{"formula": "Ni5PdPtFe", "sg": "No. 123", "case": "neutral platinum vacancy (V_Pt), 32-atom supercell, referenced to the pure elements", "xc": "BEEF-vdW", "remark": "doubtful: it includes the strain energy of another functional's geometry", "formation energy [eV]": 0.89}
{"formula": "(100) ZnPt5Sc2 surface", "sg": "No. 55", "case": "5.6 Å thick layer", "xc": "DFT (PBEsol)", "density of states N(E) averaged over approximately EF ± 0.2 eV [states/eV per atom]": 0.428}
{"formula": "(10-10) PdLaMg surface", "sg": "No. 189", "case": "6.6 Å thick layer", "xc": "DFT (r2SCAN)", "electron work function [eV]": 2.69}
{"formula": "β-tellurium trioxide", "case": "substitutional lutetium impurity at the tellurium site (Lu_Te), 12.5% Lu doping", "xc": "DFT (r2SCAN)", "M_tot per cell [μB]": 3, "largest local spin magnetic moment μ_spin [μB]": 0.301}
{"formula": "(110) Bi2LaSb2 surface", "sg": "No. 63", "case": "8.8 Å thick layer", "xc": "DFT (r2SCAN)", "electron work function [eV]": 3.66}
{"formula": "At2Br", "case": "substitutional iodine impurity at the bromine site (I_Br) in a sheet, 1 of 12 replaced", "xc": "DFT (PBEsol)", "remark": "doubtful", "ionisation energy [eV]": 5.75}
{"formula": "BiTi4Hf2Sb", "sg": "No. 2", "xc": "DFT (r2SCAN)", "E_form [eV/atom]": -0.31}
{"formula": "Sn4Pt3RhCa2", "sg": "No. 115", "case": "neutral tin vacancy (V_Sn) (site 1 of 3), cell size N_atoms = 30", "xc": "hybrid DFT (HSE06)", "density of states N(E) averaged over approximately EF ± 0.4 eV [states/eV per atom]": 0.423}
{"formula": "(110) NiPdPtMo surface", "sg": "No. 99", "case": "5.7 Å thick layer", "xc": "HISS+SOC", "electron work function [eV]": 4.81}
{"formula": "NiPt6Co2", "sg": "No. 69", "case": "neutral platinum vacancy (V_Pt) (next to 3 Co, 1 Ni and 8 Pt), 27-atom supercell, referenced to the pure elements", "xc": "DFT (r2SCAN)", "formation energy [eV]": 1.55}
{"formula": "Mg2Cd2STe3", "sg": "Cm", "case": "(010) surface, 11.1 Å film", "xc": "HISS", "remark": "doubtful: it includes the strain energy of another functional's geometry", "surface energy σ [J/m²]": 0.33}
{"formula": "Mo7Ti", "sg": "No. 123", "case": "neutral molybdenum vacancy (V_Mo) (site 3 of 4), cell size N_atoms = 32", "xc": "HSE12s", "density of states N(E) averaged over approximately EF ± 0.4 eV [states/eV per atom]": 0.572}
{"formula": "Ti2ZrN3", "sg": "No. 12", "xc": "WC", "E_form [eV/atom]": -2.12}
{"formula": "Zn2Hg2CdTe5", "sg": "No. 1", "case": "substitutional tin impurity at the zinc site (Sn_Zn) (site 2 of 2), 1 of 6 replaced", "xc": "TM", "M_tot per cell [μB]": 0.001, "largest local spin magnetic moment μ_spin [μB]": 0.000}
{"formula": "Y6P5As", "sg": "No. 12", "case": "neutral phosphorus vacancy (V_P) (site 1 of 3), 36-atom supercell, referenced to the pure elements", "xc": "DFT-LDA", "remark": "doubtful: it includes the strain energy of another functional's geometry", "formation energy [eV]": 3.53}
{"formula": "(001) Rh4Ir5 surface", "sg": "No. 71", "case": "5.7 Å thick layer", "xc": "HISS", "density of states N(E) averaged over approximately EF ± 0.2 eV [states/eV per atom]": 0.828}
{"formula": "TiMnRhCo", "sg": "F-43m", "xc": "DFT-LDA", "density of states N(E) averaged over approximately EF ± 0.2 eV [states/eV per atom]": 0.486, "average band velocity magnitude at EF [10⁵ m/s]": 2.930, "degree of spin polarisation around EF [%]": -1.51, "largest local spin magnetic moment μ_spin [μB]": 3.263}
{"formula": "Sr2Ba2PBr5", "sg": "No. 71", "xc": "DFT-LDA", "remark": "doubtful: it includes the strain energy of another functional's geometry", "ΔE_mix vs. C2/m Sr4PBr5 and C2/m Ba4PBr5 [meV atom⁻¹]": -20.95}
{"formula": "AuAg5Pt9", "sg": "No. 8", "xc": "EAM (force field)", "bulk modulus B0 [GPa]": 195}
{"formula": "(100) IrCeGe3 surface", "sg": "No. 107", "case": "4.4 Å thick layer", "xc": "PBEsol+SOC", "density of states N(E) averaged over approximately EF ± 0.2 eV [states/eV per atom]": 1.590, "largest local spin magnetic moment μ_spin [μB]": 0.229, "magnitude of the largest atomic orbital magnetic moment [μB]": 0.231}
{"formula": "FeSc2SiGe", "sg": "No. 12", "xc": "DFT-LDA", "remark": "doubtful: it includes the strain energy of another functional's geometry", "E_form [eV/atom]": -0.88}
{"formula": "CoRuMoTi3", "sg": "No. 99", "case": "substitutional vanadium impurity at the molybdenum site, 1 of 4 replaced", "xc": "hybrid DFT (HSE06)", "density of states N(E) averaged over approximately EF ± 0.4 eV [states/eV per atom]": 0.523}
{"formula": "GeTe (germanium telluride)", "sg": "No. 166", "case": "2D sheet, 2-layer", "xc": "rVV10", "electron affinity (EA) [eV]": 4.31, "lab value": "GeTe (R3m): electron affinity = 4.2 eV (2e+20 carriers per cm³, from Al-Al2O3-GeTe junction, tunnelling)"}
{"formula": "Pt3Co2", "sg": "No. 139", "xc": "MACE-MPA-0 (machine-learned potential)", "shear modulus (VRH average) [GPa]": 103.9, "E_Hill [GPa]": 273.3, "stiffness matrix element C11 [GPa]": 428.8, "stiffness matrix element C12 [GPa]": 130.3, "stiffness matrix element C13 [GPa]": 190.4, "stiffness matrix element C33 [GPa]": 341.9}
{"formula": "ZnCu2Br4", "sg": "No. 121", "xc": "DFT-LDA", "average electron effective mass [m_0]": 0.24}
{"formula": "ZnCd3Se3Te", "sg": "No. 6", "case": "substitutional indium impurity at the zinc site (In_Zn), 1 of 4 replaced", "xc": "r²SCAN+D3(BJ)+SOC", "remark": "doubtful: it includes the strain energy of another functional's geometry", "substitution energy [eV]": 1.28}
{"formula": "Y5Ga2Sn", "sg": "Fmmm", "xc": "DFT (r2SCAN)", "length of lattice vector a [angstrom]": 11.11, "lattice parameter b [angstrom]": 11.11, "lattice parameter c [angstrom]": 13.85}
{"formula": "(10-10) InPdTi surface", "sg": "No. 189", "case": "4.4 Å thick layer", "xc": "hybrid DFT (HSE06)", "net spin moment [μ_B/atom]": 0.33}
{"formula": "(010) Ga5Cu2Ba surface", "sg": "No. 71", "case": "14.2 Å thick layer", "xc": "hybrid DFT (HSE06)", "remark": "doubtful: it includes the strain energy of another functional's geometry", "surface energy σ [J/m²]": 0.91}
{"formula": "Pb2CdBeAs4", "sg": "No. 5", "xc": "DFT (PBEsol)", "calculated band-gap energy [eV]": 0.00}
{"formula": "Al3NiCu", "sg": "No. 63", "xc": "hybrid DFT (HSE06)", "density of states N(E) averaged over approximately EF ± 0.4 eV [states/eV per atom]": 0.324}
{"formula": "VRbP2S7", "sg": "No. 5", "xc": "r²SCAN+D3(BJ)-ATM", "largest local spin magnetic moment μ_spin [μB]": 1.800}